Calculated properties

Pb$_{6}$OTe$_{5}$ (C2/m, monoclinic) | GGA-PBE | mean distance d$_{avg}$ of the 6 nearest atoms from the Te site: 3.316 Å
WTeMoO9 (P2/m) | GGA-PBEsol | mean distance d$_{avg}$ of the 6 nearest atoms from the Te site: 1.917 Å
TeMoO$_{6}$ (P4/mmm, tetragonal) | GGA-PBE (remark: doubtful) | mean distance d$_{avg}$ of the 6 nearest atoms from the Te site: 1.921 Å